Simulation summary

Formula & Space group & System & Theory & Remark & Result \\
\hline
Ga₄PAs₂Sb & Pm & neutral antimony-on-arsenic antisite (Sb_As) (site 1 of 2), 32-atom supercell, referenced to the pure elements & optPBE-vdW & doubtful: it includes the strain energy of another functional's geometry & formation energy 0.75 eV \\
BaCa3Al8 & Cm & In substituting for Al (site 2 of 4), 1 in 24 & HSE06 & - & substitution energy -0.03 eV \\
HfPtS₂Se₂ & P3m1 & neutral fluorine in an interstitial position (Fᵢ), calculated in a cell of 24 atoms & r2SCAN+D3(BJ) & - & largest shift of a host atom 0.485 Å \\
Na₂TlPO₄ & I4̄2m & fluorine substituting for oxygen (F_O), on 1 of 16 sublattice sites & r2SCAN+D4 & doubtful: it includes the strain energy of another functional's geometry & substitution energy 1.84 eV \\
ScPd & - & (110) film, about 9 Å thick, with Zr for the outermost Sc & mBEEF & - & density of states within about 0.2 eV of the Fermi level 0.805 states/eV per atom \\
cobaltite (cobalt arsenide sulfide) & - & (0 1 0) surface plane, 11.0 Å thick film & PBEsol+U & - & electron affinity 4.75 eV \\
Mg2LaZnP3 & P63/mmc & Sb substituting for P (3-fold site), 1 in 18 & r2SCAN-L & doubtful: it includes the strain energy of another functional's geometry & substitution energy 1.00 eV \\
Li₃Ce₂C₄O₁₂F & P6₃/mmc & - & MGGAC & - & net magnetic moment 0.09 μB/atom \\
MgAlGaSnAs4 & I-4 & - & SevenNet-l3i5+D3(BJ) (machine-learned potential) & - & formation energy -0.32 eV/atom \\
Na₃Ca₂TaO₆(0 0 1) surface & Fddd & 9.8 Å thick film & r2SCAN+rVV10 & - & surface energy 1.24 J/m2 \\
Ta₂Nb₆AsP₇ & Amm2 & - & r²SCAN & - & lattice constant a 3.349 Å; lattice constant b 6.689 Å \\
IrCo₄Pt(101̄0) surface & P3̄m1 & 4.5 Å thick film & HSE06 & doubtful: it includes the strain energy of another functional's geometry & surface energy 1.86 J/m2 \\